Relaxed structures from a DFT study of these cases:
- an S vacancy with added 2 H near the interface of amorphous HfO2 on monolayer WS2
- an S vacancy near the interface of amorphous HfO2 on monolayer WS2

They can include metastable forms and reference structures, such as a clean host or a free molecule. Learned potentials proposed many of the starting structures, and made any amorphous part.

A periodic cell (H10Hf46O96S31W16, charge -4), relaxed in r2SCAN+rVV10:
199
Lattice="12.6808 0 0 0 10.9819 0 0 0 19.6542" pbc="T T T"
S 7.623 1.428 1.231
S 10.843 6.885 1.443
S 1.281 1.447 1.498
S 4.437 1.423 1.53
S 12.412 4.141 1.528
S 2.874 4.162 1.524
S 6.086 4.214 1.458
S 9.228 4.159 1.528
S 1.316 6.882 1.503
S 4.458 6.946 1.52
S 7.66 6.965 1.468
S 2.9 9.635 1.469
S 6.061 9.733 1.516
S 9.295 9.748 1.529
S 12.453 9.654 1.484
S 10.819 1.4 1.569
W 6.163 0.655 3.008
W 9.021 0.686 3.037
W 7.574 3.111 3.006
W 4.517 3.283 3.028
W 6.088 6.051 3.034
W 9.241 6.059 3.041
W 10.902 8.686 3.027
W 7.647 8.788 3.03
W 2.821 0.457 3.075
W 12.456 0.463 3.081
W 1.318 3.24 3.112
W 10.829 3.254 3.097
W 2.903 5.98 3.08
W 12.397 5.987 3.069
W 1.337 8.715 3.053
W 4.463 8.781 3.067
H 5.133 1.88 4.027
H 3.804 0.948 4.355
S 9.269 9.721 4.509
S 10.768 1.378 4.644
S 6.082 4.198 4.601
S 9.158 4.176 4.586
S 1.325 6.887 4.634
S 4.506 6.932 4.61
S 10.81 6.907 4.635
S 7.654 6.978 4.598
S 2.891 9.635 4.643
S 12.444 9.608 4.604
S 6.054 9.778 4.593
S 1.296 1.401 4.663
S 2.972 4.123 4.654
S 12.402 4.175 4.658
S 7.555 1.474 4.799
H 8.969 10.115 6.612
H 11.49 7.43 6.718
H 8.911 3.383 7.124
O 2.497 2.057 7.305
H 6.288 5.464 7.3
O 11.93 10.694 7.347
Hf 10.684 1.189 7.43
O 12.186 7.512 7.395
O 9.167 10.685 7.376
O 12.008 2.59 7.468
O 6.662 6.306 7.596
O 1.564 4.75 7.664
O 3.63 6.604 7.671
O 5.314 3.853 7.833
O 8.884 2.858 7.947
O 4.292 9.77 7.876
O 1.899 9.755 8.041
O 5.149 1.079 8.303
Hf 3.578 4.706 8.254
Hf 3.087 0.507 8.35
Hf 1.025 2.845 8.387
O 11.012 4.983 8.402
Hf 12.641 9.28 8.436
O 7.538 8.945 8.529
Hf 0.093 5.825 8.581
Hf 6.586 2.581 8.655
Hf 3.248 8.194 8.685
Hf 5.969 10.195 8.867
O 1.3 7.479 9.136
O 7.481 0.657 9.263
O 1.052 1.102 9.347
Hf 7.177 7.009 9.291
O 10.387 0.757 9.399
O 9.098 6.422 9.447
Hf 9.09 10.052 9.395
O 10.702 8.844 9.461
O 2.989 3.203 9.623
O 7.443 4.424 9.604
Hf 9.578 4.386 9.618
O 5.278 8.054 9.624
O 0.621 4.253 9.982
O 3.667 5.572 10.164
O 3.172 0.18 10.363
O 0.446 9.682 10.409
O 5.95 2.526 10.544
O 12.15 6.536 10.466
O 11.105 3.197 10.606
O 3.051 8.287 10.826
O 5.791 10.549 10.812
O 8.426 8.524 10.888
O 8.539 2.646 11.014
Hf 10.187 7.348 10.971
Hf 1.165 0.511 11.23
O 6.494 6.22 11.152
Hf 0.864 7.902 11.222
Hf 10.288 1.554 11.297
Hf 4.605 6.941 11.344
O 8.855 10.916 11.331
Hf 2.876 4.035 11.441
O 10.22 5.332 11.415
Hf 7.09 1.058 11.455
Hf 6.825 4.151 11.589
Hf 12.162 4.682 11.658
Hf 4.037 10.172 11.893
O 1.474 5.51 11.996
O 1.772 2.31 12.123
O 12.021 0.762 12.198
O 11.62 8.246 12.165
O 4.844 4.279 12.279
O 5.244 8.592 12.517
O 2.084 10.258 12.543
Hf 8.236 9.286 12.793
O 9.266 7.387 13.029
O 4.564 0.597 13.1
O 6.845 2.429 13.075
O 8.177 4.662 13.074
O 1.498 7.914 13.086
O 3.737 6.567 13.186
O 7.142 10.883 13.235
O 9.784 1.707 13.299
O 12.297 3.607 13.393
O 9.936 9.83 13.54
O 2.747 4.063 13.694
O 12.177 6.178 13.708
Hf 1.767 6.101 14.04
Hf 11.154 0.383 14.15
Hf 11.035 7.955 14.112
Hf 1.31 2.619 14.17
O 6.01 5.962 14.2
Hf 8.506 2.994 14.361
Hf 8.046 6.282 14.427
Hf 5.027 7.764 14.378
O 7.181 8.311 14.43
Hf 1.6 9.472 14.434
Hf 5.914 0.893 14.525
Hf 4.613 4.497 14.465
O 12.239 9.61 14.561
O 1.704 0.568 14.691
O 3.552 9.109 14.885
O 4.763 2.519 15.123
Hf 11.547 4.801 15.219
O 9.985 6.179 15.18
O 12.421 1.784 15.353
O 0.925 4.593 15.364
O 1.333 7.558 15.429
O 10.182 3.281 15.475
O 7.796 4.54 15.539
O 3.416 5.85 15.506
O 7.507 1.789 15.639
O 5.696 10.286 15.725
O 10.177 0.546 15.816
O 9.926 8.705 15.899
O 2.237 2.63 16.124
O 5.234 7.781 16.386
O 11.969 6.562 16.477
O 7.854 6.926 16.506
O 5.277 4.527 16.578
Hf 1.271 0.749 16.74
Hf 7.081 8.877 16.687
O 1.633 9.698 16.676
Hf 3.907 9.543 16.904
Hf 11.201 2.102 17.066
Hf 4.209 2.516 17.102
O 8.079 10.538 17.123
O 11.808 4.103 17.183
Hf 10.154 7.13 17.178
O 3.331 0.56 17.286
Hf 1.209 4.017 17.339
Hf 0.813 7.759 17.309
O 12.066 0.139 17.396
Hf 7.208 5.069 17.378
Hf 10.242 10.206 17.389
Hf 3.805 6.028 17.488
Hf 7.692 1.516 17.701
O 3.045 7.941 17.81
O 5.735 1.654 17.928
O 1.615 5.957 17.867
O 0.525 2.232 18.012
O 3.232 4.046 18.044
O 11.578 8.501 17.954
O 7.891 3.426 18.092
O 9.756 1.241 18.201
O 5.651 9.36 18.179
O 9.142 5.676 18.265
O 8.91 8.541 18.273
O 5.671 6.057 18.514
H 9.469 5.024 18.904
H 5.824 9.805 19.03
H 8.828 8.528 19.24
H 5.772 6.507 19.365

A periodic cell (H10Hf46O96S31W16, charge -4), relaxed in r2SCAN+rVV10:
199
Lattice="12.6808 0 0 0 10.9819 0 0 0 19.6542" pbc="T T T"
S 9.4 4.176 1.347
S 1.422 1.485 1.491
S 4.569 1.46 1.521
S 7.759 1.5 1.482
S 10.965 1.52 1.546
S 3.013 4.21 1.534
S 6.222 4.212 1.503
S 12.549 4.188 1.527
S 1.447 6.934 1.507
S 7.822 6.944 1.509
S 10.929 6.931 1.491
S 4.598 6.965 1.546
S 3.043 9.671 1.477
S 6.196 9.692 1.473
S 9.379 9.748 1.476
S 12.572 9.708 1.456
W 6.173 0.52 3.012
W 9.344 0.577 3.043
W 4.639 3.298 3.042
W 7.89 3.375 3.047
W 1.453 8.77 3.05
W 7.772 8.829 3.035
W 10.974 8.822 3.013
W 2.968 0.528 3.076
W 12.562 0.527 3.058
W 1.468 3.259 3.105
W 10.835 3.392 3.097
W 9.38 5.852 3.058
W 3.022 6.02 3.096
W 6.213 6.037 3.064
W 12.537 6.04 3.064
W 4.64 8.809 3.073
H 5.293 1.862 4.014
H 3.865 1.117 4.372
S 9.373 9.7 4.549
S 1.413 1.427 4.643
S 7.73 1.488 4.59
S 10.911 1.474 4.645
S 6.22 4.198 4.617
S 12.53 4.217 4.639
S 1.437 6.949 4.639
S 4.637 6.962 4.624
S 7.823 6.964 4.591
S 10.913 6.968 4.581
S 3.029 9.688 4.636
S 12.551 9.668 4.603
S 3.095 4.152 4.674
S 6.19 9.757 4.66
S 9.341 4.175 4.811
H 11.56 7.404 6.633
H 8.943 10.119 6.622
H 8.915 3.368 7.119
O 2.471 2.026 7.283
H 6.298 5.461 7.261
O 11.882 10.674 7.346
Hf 10.666 1.201 7.417
O 12.189 7.485 7.378
O 9.112 10.726 7.361
O 12.008 2.576 7.466
O 6.634 6.308 7.582
O 3.607 6.603 7.607
O 1.539 4.735 7.657
O 5.304 3.841 7.786
O 4.272 9.739 7.875
O 8.856 2.847 7.951
O 1.881 9.722 8.025
Hf 3.567 4.708 8.186
Hf 3.065 0.472 8.323
O 5.133 1.062 8.266
Hf 1.028 2.825 8.38
O 11.018 4.947 8.425
Hf 12.624 9.263 8.418
O 7.519 8.946 8.511
Hf 6.562 2.581 8.639
Hf 0.081 5.818 8.568
Hf 3.24 8.154 8.685
Hf 5.948 10.19 8.849
O 1.29 7.453 9.138
O 7.457 0.66 9.254
O 1.038 1.081 9.333
Hf 7.15 7.016 9.273
O 10.369 0.757 9.386
O 9.072 6.401 9.427
O 10.673 8.832 9.435
Hf 9.073 10.054 9.379
O 3 3.191 9.567
O 7.407 4.412 9.586
Hf 9.547 4.369 9.614
O 5.246 8.021 9.621
O 0.683 4.228 10.035
O 3.599 5.595 10.09
O 3.148 0.144 10.333
O 12.118 6.522 10.443
O 0.421 9.657 10.392
O 5.915 2.522 10.521
O 11.101 3.193 10.598
O 3.031 8.253 10.846
O 5.769 10.544 10.794
Hf 10.156 7.339 10.946
O 8.403 8.521 10.863
O 8.526 2.645 10.996
O 6.488 6.223 11.133
Hf 1.138 0.482 11.216
Hf 0.845 7.873 11.216
Hf 10.275 1.549 11.28
O 8.837 10.912 11.311
Hf 7.07 1.058 11.425
Hf 2.75 4.043 11.352
O 10.187 5.323 11.409
Hf 4.576 6.859 11.356
Hf 6.771 4.156 11.558
Hf 12.125 4.686 11.658
Hf 4.006 10.115 11.847
O 1.43 5.568 11.982
O 1.734 2.295 12.092
O 11.586 8.23 12.145
O 11.995 0.744 12.188
O 4.778 4.387 12.194
O 5.24 8.559 12.479
O 2.061 10.241 12.528
Hf 8.204 9.283 12.768
O 6.783 2.44 13.036
O 8.136 4.664 13.038
O 9.229 7.383 13.007
O 4.506 0.541 13.081
O 1.443 7.915 13.091
O 3.696 6.59 13.219
O 7.114 10.889 13.204
O 9.756 1.699 13.279
O 12.266 3.596 13.376
O 9.901 9.824 13.523
O 2.703 4.061 13.637
O 12.137 6.162 13.697
Hf 1.725 6.098 14.036
Hf 11.121 0.374 14.142
Hf 1.282 2.611 14.148
Hf 10.999 7.948 14.087
O 5.97 5.968 14.178
Hf 8.476 3.004 14.3
Hf 4.561 4.508 14.428
Hf 8.01 6.276 14.402
Hf 5.011 7.79 14.357
O 7.16 8.312 14.415
Hf 1.566 9.466 14.424
Hf 5.85 0.872 14.476
O 12.202 9.602 14.55
O 1.667 0.56 14.675
O 3.514 9.097 14.877
O 4.723 2.518 15.078
Hf 11.51 4.783 15.21
O 9.952 6.172 15.156
O 12.387 1.776 15.34
O 0.888 4.572 15.345
O 1.299 7.549 15.429
O 10.136 3.269 15.455
O 7.76 4.527 15.504
O 3.349 5.788 15.511
O 7.477 1.777 15.56
O 5.664 10.261 15.685
O 10.141 0.536 15.809
O 9.892 8.698 15.884
O 2.212 2.619 16.102
O 5.197 7.759 16.37
O 5.245 4.51 16.548
O 11.938 6.537 16.473
O 7.812 6.908 16.474
Hf 1.243 0.739 16.726
Hf 7.048 8.854 16.664
O 1.599 9.688 16.673
Hf 3.871 9.525 16.894
Hf 11.168 2.084 17.058
Hf 4.189 2.505 17.067
Hf 10.12 7.115 17.147
O 8.05 10.511 17.098
O 11.777 4.08 17.167
O 3.308 0.551 17.26
Hf 1.181 4 17.323
Hf 0.78 7.742 17.307
O 12.03 0.128 17.385
Hf 7.176 5.051 17.352
Hf 10.211 10.186 17.387
Hf 3.772 6.003 17.474
Hf 7.678 1.513 17.56
O 3.012 7.92 17.797
O 5.733 1.623 17.871
O 1.584 5.936 17.86
O 11.536 8.489 17.938
O 0.499 2.215 17.998
O 3.207 4.017 18.03
O 7.848 3.403 18.062
O 9.707 1.222 18.186
O 9.111 5.658 18.219
O 5.616 9.351 18.154
O 8.856 8.513 18.254
O 5.638 6.016 18.505
H 9.441 5.011 18.869
H 5.806 9.797 18.999
H 8.729 8.347 19.2
H 5.721 6.45 19.369

A periodic cell (H10Hf46O96S31W16, charge -1, net moment 1 μB), relaxed in r2SCAN+rVV10:
199
Lattice="12.6808 0 0 0 10.9819 0 0 0 19.6542" pbc="T T T"
S 1.267 1.416 1.526
S 4.427 1.442 1.522
S 7.6 1.416 1.501
S 9.214 4.141 1.535
S 12.373 4.143 1.54
S 2.802 4.168 1.504
S 6.06 4.172 1.468
S 1.258 6.91 1.497
S 4.415 6.907 1.5
S 7.623 6.916 1.483
S 10.788 6.899 1.494
S 2.853 9.644 1.471
S 6.024 9.648 1.494
S 9.205 9.692 1.522
S 12.377 9.681 1.499
S 10.79 1.429 1.564
W 2.875 0.456 3.046
W 5.988 0.467 3.045
W 4.445 3.323 3.046
W 6.032 5.996 3.041
W 4.437 8.734 3.046
W 10.8 8.736 3.048
W 9.171 0.523 3.091
W 12.383 0.5 3.102
W 1.286 3.24 3.112
W 7.59 3.251 3.071
W 10.789 3.255 3.119
W 2.843 5.99 3.066
W 9.193 5.996 3.06
W 12.371 5.994 3.075
W 1.281 8.737 3.054
W 7.598 8.738 3.052
H 4.429 0.605 4.066
H 4.46 2.263 4.356
S 1.336 1.386 4.643
S 7.516 1.419 4.639
S 6.022 4.191 4.62
S 9.173 4.176 4.647
S 1.28 6.915 4.633
S 4.449 6.91 4.608
S 7.602 6.917 4.612
S 10.769 6.911 4.614
S 2.871 9.644 4.633
S 9.192 9.63 4.588
S 12.384 9.628 4.615
S 6.009 9.652 4.636
S 10.761 1.407 4.673
S 2.882 4.175 4.651
S 12.382 4.182 4.665
H 8.972 10.115 6.687
H 11.301 7.431 6.923
H 8.986 3.398 7.162
O 2.501 2.042 7.256
O 11.901 10.665 7.305
O 12.049 2.577 7.374
H 6.287 5.422 7.42
O 12.144 7.506 7.39
O 9.146 10.764 7.38
Hf 10.711 1.194 7.543
O 1.586 4.757 7.635
O 6.695 6.291 7.575
O 3.641 6.61 7.648
O 5.326 3.866 7.807
O 4.304 9.777 7.843
O 8.924 2.815 7.939
O 1.904 9.763 7.995
Hf 3.096 0.509 8.333
O 5.167 1.081 8.273
Hf 3.591 4.717 8.275
Hf 1.041 2.846 8.358
O 11.009 4.976 8.371
Hf 12.649 9.279 8.428
O 7.558 8.958 8.499
Hf 0.1 5.813 8.583
Hf 6.587 2.583 8.668
Hf 3.254 8.204 8.659
Hf 5.975 10.195 8.863
O 1.299 7.494 9.091
O 7.493 0.666 9.268
O 1.042 1.104 9.318
Hf 7.194 7.023 9.28
O 9.109 6.421 9.443
O 10.701 8.837 9.438
Hf 9.094 10.047 9.419
O 10.447 0.721 9.452
O 2.984 3.193 9.602
O 7.463 4.406 9.581
Hf 9.597 4.389 9.628
O 5.291 8.069 9.6
O 0.6 4.25 9.934
O 3.694 5.553 10.165
O 3.168 0.174 10.34
O 0.445 9.689 10.386
O 5.944 2.532 10.537
O 12.177 6.535 10.464
O 11.118 3.185 10.6
O 3.057 8.281 10.796
O 5.787 10.558 10.798
O 8.434 8.526 10.872
O 8.553 2.647 11.024
Hf 10.205 7.342 10.962
O 6.5 6.219 11.124
Hf 1.167 0.515 11.21
Hf 0.878 7.917 11.201
Hf 10.305 1.559 11.333
Hf 4.615 6.951 11.327
O 8.871 10.918 11.334
Hf 7.098 1.059 11.443
Hf 2.925 4 11.45
O 10.246 5.328 11.405
Hf 6.839 4.155 11.574
Hf 12.19 4.668 11.654
Hf 4.034 10.172 11.875
O 1.508 5.45 11.983
O 1.787 2.301 12.11
O 12.04 0.755 12.218
O 11.635 8.253 12.153
O 4.873 4.265 12.287
O 5.246 8.593 12.506
O 2.075 10.24 12.515
Hf 8.257 9.289 12.782
O 9.28 7.386 13.013
O 4.542 0.617 13.07
O 6.855 2.434 13.057
O 8.196 4.675 13.052
O 1.512 7.886 13.062
O 3.759 6.554 13.172
O 7.138 10.874 13.204
O 9.805 1.694 13.317
O 12.308 3.58 13.388
O 9.953 9.826 13.544
O 2.784 4.03 13.696
O 12.196 6.152 13.677
Hf 1.793 6.075 14.017
Hf 11.059 7.938 14.087
Hf 11.179 0.361 14.161
Hf 1.333 2.597 14.161
O 6.029 5.956 14.21
Hf 8.538 3.017 14.305
Hf 8.063 6.284 14.415
Hf 5.04 7.755 14.359
O 7.198 8.314 14.42
Hf 1.612 9.452 14.409
Hf 5.902 0.889 14.472
Hf 4.643 4.475 14.463
O 12.254 9.587 14.574
O 1.721 0.546 14.687
O 3.565 9.097 14.858
O 4.792 2.508 15.145
Hf 11.571 4.78 15.197
O 10.004 6.169 15.158
O 0.948 4.565 15.346
O 12.447 1.764 15.365
O 1.374 7.534 15.407
O 10.191 3.271 15.481
O 7.82 4.53 15.529
O 3.442 5.824 15.501
O 7.53 1.79 15.561
O 5.717 10.289 15.679
O 10.186 0.539 15.832
O 9.933 8.708 15.9
O 2.275 2.601 16.126
O 11.994 6.551 16.436
O 5.254 7.793 16.386
O 7.865 6.927 16.497
O 5.303 4.508 16.609
Hf 7.093 8.886 16.62
Hf 1.293 0.727 16.737
O 1.652 9.676 16.666
Hf 3.909 9.514 16.87
Hf 11.228 2.092 17.061
Hf 4.245 2.47 17.114
Hf 10.178 7.113 17.137
O 11.835 4.092 17.181
O 8.087 10.523 17.173
O 3.355 0.537 17.308
Hf 1.239 3.991 17.317
Hf 0.838 7.733 17.277
O 12.08 0.126 17.422
Hf 7.216 5.068 17.354
Hf 10.266 10.184 17.383
Hf 7.753 1.551 17.535
Hf 3.82 5.997 17.474
O 3.074 7.919 17.817
O 5.808 1.576 17.929
O 1.64 5.929 17.87
O 0.555 2.218 18.026
O 11.61 8.468 17.955
O 7.855 3.433 18.149
O 3.264 4.006 18.063
O 9.757 1.266 18.213
O 5.66 9.436 18.154
O 9.177 5.661 18.252
O 8.958 8.511 18.276
O 5.689 6.08 18.524
H 5.851 10.285 18.581
H 9.544 4.895 18.709
H 5.847 6.793 19.154
H 8.837 8.362 19.22

A periodic cell (H10Hf46O96S31W16), relaxed in r2SCAN+rVV10:
199
Lattice="12.6808 0 0 0 10.9819 0 0 0 19.6542" pbc="T T T"
S 1.346 1.382 1.504
S 4.522 1.377 1.537
S 7.708 1.396 1.461
S 10.879 1.389 1.52
S 2.924 4.149 1.532
S 6.048 4.106 1.524
S 9.263 4.109 1.514
S 12.438 4.139 1.503
S 7.662 6.841 1.503
S 1.366 6.894 1.528
S 10.861 6.861 1.487
S 6.094 9.572 1.507
S 9.284 9.624 1.506
S 12.479 9.628 1.497
S 2.95 9.668 1.538
S 4.494 6.89 1.57
W 6.167 0.425 3.044
W 10.883 8.696 3.04
W 9.27 0.475 3.053
W 12.454 0.466 3.083
W 2.908 0.567 3.086
W 1.33 3.223 3.081
W 4.421 3.184 3.085
W 7.664 3.187 3.063
W 10.858 3.221 3.08
W 6.087 5.937 3.092
W 9.261 5.95 3.055
W 2.923 5.964 3.119
W 12.448 5.969 3.071
W 1.37 8.726 3.085
W 4.532 8.73 3.113
W 7.682 8.677 3.059
H 3.757 1.821 4.168
H 5.253 0.946 4.364
S 7.688 1.371 4.627
S 10.836 1.378 4.633
S 6.051 4.06 4.628
S 9.249 4.126 4.628
S 12.431 4.152 4.643
S 7.688 6.856 4.633
S 10.841 6.872 4.605
S 9.287 9.592 4.578
S 12.452 9.604 4.621
S 2.958 9.707 4.648
S 1.32 1.408 4.657
S 2.902 4.119 4.68
S 1.342 6.895 4.661
S 4.526 6.88 4.669
S 6.137 9.617 4.652
H 9 10.107 6.697
H 11.217 7.436 7.021
O 2.472 2.036 7.233
H 8.996 3.413 7.17
O 12.041 2.579 7.343
O 11.876 10.662 7.283
H 6.27 5.433 7.436
O 12.105 7.514 7.39
O 9.126 10.788 7.368
Hf 10.701 1.2 7.565
O 1.575 4.766 7.622
O 6.683 6.305 7.562
O 3.62 6.625 7.637
O 5.307 3.882 7.798
O 4.288 9.79 7.834
O 8.92 2.816 7.935
O 1.886 9.776 7.98
Hf 3.079 0.52 8.332
O 5.151 1.095 8.262
Hf 3.576 4.735 8.285
Hf 1.024 2.855 8.35
O 10.993 4.984 8.36
Hf 12.632 9.289 8.427
O 7.544 8.971 8.492
Hf 0.085 5.821 8.584
Hf 6.568 2.595 8.671
Hf 3.237 8.218 8.655
Hf 5.959 10.207 8.861
O 1.279 7.51 9.078
O 7.478 0.68 9.263
O 1.019 1.115 9.31
Hf 7.179 7.036 9.276
O 9.094 6.434 9.438
O 10.682 8.847 9.429
Hf 9.075 10.057 9.423
O 10.447 0.721 9.461
O 2.963 3.199 9.591
O 7.448 4.415 9.573
Hf 9.582 4.401 9.628
O 5.275 8.082 9.594
O 0.579 4.259 9.922
O 3.68 5.562 10.166
O 3.147 0.184 10.336
O 0.425 9.701 10.379
O 5.924 2.545 10.535
O 12.164 6.545 10.461
O 11.102 3.193 10.595
O 3.039 8.291 10.789
O 5.769 10.573 10.794
O 8.418 8.539 10.868
O 8.536 2.66 11.024
Hf 10.189 7.353 10.961
O 6.483 6.23 11.117
Hf 1.146 0.527 11.207
Hf 0.861 7.931 11.197
Hf 10.288 1.573 11.341
Hf 4.599 6.966 11.327
O 8.854 10.931 11.332
Hf 7.08 1.072 11.443
O 10.23 5.338 11.4
Hf 2.913 4.003 11.45
Hf 6.823 4.169 11.572
Hf 12.176 4.676 11.652
Hf 4.016 10.187 11.873
O 1.496 5.449 11.978
O 1.77 2.311 12.105
O 11.617 8.266 12.149
O 12.023 0.766 12.221
O 4.859 4.276 12.288
O 5.226 8.606 12.504
O 2.055 10.249 12.51
Hf 8.242 9.301 12.781
O 9.262 7.398 13.009
O 4.521 0.634 13.066
O 6.837 2.446 13.055
O 8.177 4.689 13.052
O 1.493 7.894 13.057
O 3.744 6.566 13.172
O 7.119 10.885 13.2
O 9.789 1.705 13.321
O 12.289 3.586 13.386
O 9.937 9.838 13.544
O 2.77 4.035 13.693
O 12.177 6.159 13.667
Hf 1.778 6.083 14.01
Hf 11.044 7.947 14.083
Hf 11.163 0.37 14.162
Hf 1.317 2.605 14.158
O 6.01 5.968 14.215
Hf 8.52 3.03 14.303
Hf 8.044 6.296 14.414
Hf 5.023 7.769 14.358
O 7.18 8.329 14.418
Hf 1.596 9.462 14.404
Hf 5.883 0.902 14.467
Hf 4.627 4.483 14.46
O 12.238 9.594 14.579
O 1.704 0.555 14.688
O 3.549 9.111 14.858
O 4.779 2.52 15.151
Hf 11.553 4.79 15.189
O 9.984 6.179 15.154
O 0.93 4.574 15.34
O 12.432 1.774 15.37
O 1.367 7.542 15.402
O 10.172 3.282 15.483
O 7.801 4.541 15.533
O 3.422 5.827 15.501
O 7.511 1.803 15.558
O 5.701 10.305 15.681
O 10.169 0.552 15.836
O 9.907 8.723 15.901
O 2.26 2.61 16.128
O 11.976 6.572 16.419
O 5.238 7.807 16.39
O 7.843 6.941 16.497
O 5.281 4.518 16.624
Hf 7.078 8.906 16.612
Hf 1.274 0.736 16.737
O 1.634 9.686 16.666
Hf 3.889 9.524 16.869
Hf 11.211 2.107 17.06
Hf 4.227 2.479 17.117
Hf 10.157 7.122 17.128
O 11.818 4.107 17.18
O 8.068 10.541 17.189
O 3.336 0.547 17.318
Hf 1.22 4.002 17.31
Hf 0.818 7.744 17.266
O 12.06 0.14 17.433
Hf 7.19 5.085 17.352
Hf 10.247 10.194 17.38
Hf 7.738 1.573 17.527
Hf 3.799 6.005 17.468
O 3.059 7.929 17.828
O 5.792 1.583 17.942
O 1.616 5.94 17.873
O 0.541 2.232 18.035
O 11.588 8.474 17.959
O 3.242 4.014 18.076
O 9.737 1.294 18.219
O 7.819 3.454 18.169
O 5.643 9.464 18.159
O 9.162 5.672 18.254
O 8.931 8.516 18.272
O 5.663 6.109 18.542
H 5.832 10.341 18.527
H 9.537 4.881 18.658
H 5.825 6.912 19.052
H 8.812 8.354 19.213
